First-principles data

compound	symmetry	case	method	remark	result	measured
Fe3Ir4In	Pmmm	-	DFT (PBE)	-	density of electronic states g(E) within roughly 0.4 eV on either side of the Fermi level 0.950 states/eV per atom; degree of spin polarisation around E_F -30.42 %; maximum local spin moment 3.070 μ_B	-
hP12-WB2	P63/mmc	Ta substituting for W, 6.25% Ta	RPBE	-	density of electronic states g(E) within roughly 0.4 eV on either side of the Fermi level 0.278 states/eV per atom	-
TaSiC2	P3m1	In-for-Si substitution (site 1 of 2), 1 in 8	r2SCAN meta-GGA	-	density of electronic states g(E) within roughly 0.4 eV on either side of the Fermi level 0.169 states/eV per atom	-
IrPdSi2	Pmn21	(100)-oriented surface, 5.3 Å film	DFT (PBEsol)	-	mean NN distance 2.353 angstrom; separation of the film's two opposite outermost atomic planes 3.403 angstrom; shortest nearest-neighbor distance 2.316 angstrom	-
Ba2SnTiO6	Fm-3m	Hf substituting for Sn, 1 in 4	DFT-LDA	doubtful: it includes the strain energy of another functional's geometry	substitutional energy -6.34 eV	-
Si2GeSn	P3m1	neutral Si-on-Sn antisite, 36-atom cell, from the pure elements	PET-OMat-S (machine-learned potential)	-	energy of formation -0.33 eV	-
Cd2Zn3S4Se	R3m	(11-20) surface, 7.9 Å film	HSE06 hybrid DFT	-	calculated band gap E_g 3.00 eV	-
AgCuAl2	Imm2	-	DFT (PBE)	-	cell parameter a 2.897 angstrom; b 8.513 angstrom; cell length c 4.973 angstrom; density ρ 6.103 g/cm3; mean NN distance 2.656 angstrom; shortest nearest-neighbor distance 2.645 angstrom	-
In2GaAs2Sb	Imm2	(010)-oriented surface, 12.9 Å film	r2SCAN meta-GGA	-	conduction band minimum below the vacuum level 3.92 eV	-
Al	Fm-3m	(001) surface, 8.0 Å film	DFT (PBEsol)	-	surface energy σ 1.14 J m⁻²	Al (Fm-3m): mean surface energy = 1.14 J/m² (in ultra high vacuum or helium)
BaCdPbO4	I4mm	-	WC	doubtful: it includes the strain energy of another functional's geometry	Ba2PbO4–Cd2PbO4 mixing energy (I4/mmm endmembers as reference) 28.48 meV/atom	-
thallous iodide	Fm-3m	(001)-oriented surface, 7.1 Å film	HSE06 hybrid DFT	-	calculated direct band gap 3.550 eV	bulk TlI (Cmcm): band gap = 2.8 eV
matlockite-type BaFCl	P4/nmm	(100)-oriented surface, 6.6 Å film	DFT-LDA	doubtful: it includes the strain energy of another functional's geometry	surface energy σ 0.59 J m⁻²	-
L12 NiPt3	-	-	DFT (PBEsol)	-	net spin moment 0.22 μB/atom	-
tetragonal CsAuCl3 perovskite	I4/mmm	neutral O interstitial, 30-atom cell, from the pure elements	SevenNet-0 (machine-learned potential)	-	energy of formation 1.08 eV	-
Ni2AuAg	C2/m	(010) surface, 8.3 Å film	DFT (PBE)	-	work function Φ 4.48 eV	-
SnSi5C6	Cm	-	r2SCAN meta-GGA	-	average volume per atom 11.2 Å3/atom	-
WGeSi	I4mm	Hf-for-W substitution, 1 in 9	r2SCAN meta-GGA	-	density of electronic states g(E) within roughly 0.4 eV on either side of the Fermi level 0.215 states/eV per atom	-
Mg3ZnSiGeO8	P3m1	-	vdW-DF	doubtful	harmonic mean of the directional hole effective masses 3.944 m_e	-
LiC	Immm	neutral vacant Li site, 32-atom cell, Li-rich	r2SCAN meta-GGA	-	energy of formation 4.63 eV	-
GaAl2As3	P3m1	(11-20) surface, 6.0 Å film	HSE06@PBE	-	calculated band gap E_g 0.86 eV	-
tungsten(IV) telluride	-	sheet	DFT (PBE)	-	conduction band minimum below the vacuum level 3.40 eV	-
HfTi3N4	R-3m	-	r2SCAN meta-GGA	-	cell parameter a 3.060 angstrom; cell length c 29.77 angstrom	-
BC2As	Pmm2	neutral C-on-B antisite, under +1% of biaxial strain in the (100) plane, 32-atom cell, from the pure elements	DFT (PBEsol)	-	energy of formation 2.61 eV	-